SnTa3H2 [Ama2, No. 40] by DFT-r2SCAN -> mass density 13.98 g/cm^3, decomposition energy ΔEd (compound minus competing phases) 61 meV per atom, E_coh per atom 5.42 eV atom⁻¹, N(EF) 0.29 per eV per atom
TiPN3 [C2/m] by DFT-r2SCAN -> mass density 4.10 g/cm^3, decomposition energy ΔEd (compound minus competing phases) 35 meV per atom, E_coh per atom 5.47 eV atom⁻¹
Ag3SBr3Cl [C2, No. 5] by r2SCAN+rVV10 -> mass density 5.35 g/cm^3, decomposition energy ΔEd (compound minus competing phases) 28 meV per atom, E_coh per atom 2.67 eV atom⁻¹
forsterite (magnesium orthosilicate) [Pnma, No. 62] by DFT-r2SCAN -> mass density 3.23 g/cm^3, decomposition energy ΔEd (compound minus competing phases) -29 meV per atom; vs observed: density 3.21 g/cm³ (olivine)
Be2LaSi2 [I4/mmm, No. 139] by r2SCAN+rVV10 -> mass density 4.42 g/cm^3, E_coh per atom 4.71 eV atom⁻¹, N(EF) 0.398 per eV per atom
Li2CaGeO4 [I-42m] by DFT-r2SCAN -> mass density 3.65 g/cm^3
TiKF5 [C2/c, No. 15] by DFT-r2SCAN -> mass density 2.43 g/cm^3, E_coh per atom 4.97 eV atom⁻¹
β-cuprous aluminum chloride by r2SCAN+rVV10 -> mass density 2.74 g/cm^3, decomposition energy ΔEd (compound minus competing phases) 9 meV per atom, E_coh per atom 3.63 eV atom⁻¹
Li11Si6As5Te22 [C2, No. 5] by r2SCAN+rVV10 -> mass density 4.79 g/cm^3, decomposition energy ΔEd (compound minus competing phases) 61 meV per atom, E_coh per atom 3.09 eV atom⁻¹
tin dichloride difluoride (SnCl2F2) [I4/mmm, No. 139] by rev-vdW-DF2 -> mass density 3.11 g/cm^3, decomposition energy ΔEd (compound minus competing phases) -26 meV per atom
KMgRhF6 [Pna21] by rev-vdW-DF2 -> mass density 3.74 g/cm^3, decomposition energy ΔEd (compound minus competing phases) 8 meV per atom
CsOs3O9 [P6/mmm] by DFT-r2SCAN -> mass density 8.15 g/cm^3, decomposition energy ΔEd (compound minus competing phases) -22 meV per atom, E_coh per atom 5.18 eV atom⁻¹, N(EF) 0.35 per eV per atom
La2BrF7 [Cm, No. 8] by r2SCAN+rVV10 -> mass density 5.31 g/cm^3, E_coh per atom 5.26 eV atom⁻¹
In2SiS4 [I222] by r2SCAN+rVV10 -> mass density 3.53 g/cm^3, decomposition energy ΔEd (compound minus competing phases) 74 meV per atom, E_coh per atom 3.86 eV atom⁻¹
ZnICl [P42/nmc, No. 137] by rev-vdW-DF2 -> mass density 4.08 g/cm^3
ThIr3B2 [P6/mmm] by DFT-r2SCAN -> mass density 16.49 g/cm^3, decomposition energy ΔEd (compound minus competing phases) 15 meV per atom, E_coh per atom 7.36 eV atom⁻¹, N(EF) 0.30 per eV per atom